compound	symmetry	method	result
CoRhTe2Br2	Pm, No. 6	rVV10	directionally averaged hole effective mass (harmonic mean) 1.249 m0; shear modulus (VRH average) 15.97 GPa; Young's modulus (Voigt–Reuss–Hill average) 41.67 GPa; ΔE_mix vs. R3m CoTeBr and R3m RhTeBr 6.363 meV per atom; ν (Hill average) 0.305
Cs2SnHgBr6	R-3, No. 148	r2SCAN+rVV10	directionally averaged hole effective mass (harmonic mean) 0.452 m0